Simulation summary

1. NbTa₇C₈ [C2/m], +2% biaxial strain parallel to (001): PET-OMat-S (machine-learned potential) energy relative to the unstrained cell 14.55 meV/atom, mean in-plane stress, positive in tension 10.28 GPa
2. TaMo5 [Cmmm], +1% biaxial strain in the (001) plane: MACE-MPA-0 (machine-learned potential) energy relative to the unstrained cell 5.752 meV/atom, mean in-plane stress, positive in tension 5.628 GPa
3. L12 Ga₃Lu, +4.5% strain along the [111] axis, no transverse cell relaxation: PET-OMat-S (machine-learned potential) energy relative to the unstrained cell 11.82 meV/atom, uniaxial stress, positive in tension 4.123 GPa
4. tetradymite-type Sb₂SeTe₂, shear strain of +0.75% between the [112̄0] and [0001] directions: PBE+D3(BJ) energy relative to the unstrained cell 0.165 meV/atom, shear stress 0.239 GPa
5. Mo₄SSeTe₆ [P3m1], ε_[112̄0] = +2.25%, uniaxial: rev-vdW-DF2 energy relative to the unstrained cell 4.265 meV/atom, uniaxial stress, positive in tension 2.597 GPa
6. Nb₂Se₃ [P2₁/m], ε_[100] = +1.2%, uniaxial: PET-OMAD-S (machine-learned potential) energy relative to the unstrained cell 0.777 meV/atom, uniaxial stress, positive in tension 1.050 GPa
7. GaLuO₃ [P6₃/mmc], +1% biaxial strain parallel to (0001): TPSS (remark: doubtful) energy relative to the unstrained cell 1.491 meV/atom, mean in-plane stress, positive in tension 2.145 GPa
8. ZnCdCs₆Br₁₀ [I4̄2m], +1% biaxial strain parallel to (001): PET-OMAD-S (machine-learned potential) energy relative to the unstrained cell 0.317 meV/atom, mean in-plane stress, positive in tension 0.126 GPa
9. TiPtSi [Pnma], +2.4% biaxial strain in the (100) plane, other dimensions held: DFT-PBE energy relative to the unstrained cell 22.14 meV/atom, mean in-plane stress, positive in tension 9.508 GPa
10. SnSi₃O₈ [C2], (001) plane strained biaxially by +2%, remaining dimensions unchanged: rigid-ion Morse (force field) energy relative to the unstrained cell 1.203 meV/atom, mean in-plane stress, positive in tension 0.628 GPa
11. SnGeSeTe, sheet, +0.8% uniaxial strain in its plane, at right angles to a shortest lattice vector: PET-MAD-S 1.6 (machine-learned potential) (remark: doubtful: it relaxed to a cell whose proportions differ from the given one's by over 8%) energy relative to the unstrained cell 0.277 meV/atom, uniaxial stress, positive in tension 0.123 N/m
12. W₄Se₇Te [Cm], ε_[010] = +1.6%, uniaxial: PET-OMat-S+D3(BJ) (machine-learned potential) energy relative to the unstrained cell 2.534 meV/atom, uniaxial stress, positive in tension 2.460 GPa
13. SnNbBa₂O₆ [P4/mmm], +0.75% biaxial strain parallel to (001): MACE-MPA-0 (machine-learned potential) energy relative to the unstrained cell 1.272 meV/atom, mean in-plane stress, positive in tension 1.811 GPa
14. Al₄InScN₆ [Cm], -0.75% biaxial strain parallel to (010): PET-MAD-S 1.6 (machine-learned potential) energy relative to the unstrained cell 1.347 meV/atom, mean in-plane stress, positive in tension -2.411 GPa
15. In₃Ag₂Au [Amm2], ε_[100] = +2%, uniaxial: SevenNet-0 (machine-learned potential) energy relative to the unstrained cell 1.145 meV/atom, uniaxial stress, positive in tension 0.860 GPa
16. Zn₅MgO₆ [R3], (101̄0) plane strained biaxially by +3%, remaining dimensions unchanged: rigid-ion Morse (force field) energy relative to the unstrained cell 18.67 meV/atom, mean in-plane stress, positive in tension 7.993 GPa
17. ZrTiVSi3 [Amm2], +0.75% shear strain between [001] and [010]: PET-MAD-S 1.6 (machine-learned potential) energy relative to the unstrained cell 0.261 meV/atom, shear stress 0.684 GPa
18. Ga₃AlO₆ [R3], (0001) plane strained biaxially by +2%, remaining dimensions unchanged: GFN1-xTB (tight binding) energy relative to the unstrained cell 8.768 meV/atom, mean in-plane stress, positive in tension 6.521 GPa
19. W₂VNb [P2/m], ε_[010] = +2.4%, uniaxial: SevenNet-l3i5 (machine-learned potential) energy relative to the unstrained cell 4.082 meV/atom, uniaxial stress, positive in tension 3.520 GPa
20. Si₃Ge₂Sn [P3m1], +2.4% biaxial strain parallel to (0001): DFT (LDA) energy relative to the unstrained cell 13.61 meV/atom, mean in-plane stress, positive in tension 3.872 GPa
21. ZnBe₃O₄ [I4̄2m], +1.5% biaxial strain parallel to (001): r²SCAN+D3(BJ) energy relative to the unstrained cell 2.953 meV/atom, mean in-plane stress, positive in tension 4.025 GPa
22. rock-salt LiCl [Fm3̄m], -1% biaxial strain parallel to (110): DFT-PBEsol energy relative to the unstrained cell 0.948 meV/atom, mean in-plane stress, positive in tension -0.794 GPa
23. Al₄TeSe₂S [P3m1], shear strain of +0.75% between the [11̄00] and [0001] directions: PET-OMAD-S+D3(BJ) (machine-learned potential) energy relative to the unstrained cell 0.020 meV/atom, shear stress 0.064 GPa
24. NiCoFe₂ [Pmm2], shear strain of +3.6% between the [001] and [010] directions: SevenNet-0 (machine-learned potential) energy relative to the unstrained cell 0.949 meV/atom, shear stress 0.706 GPa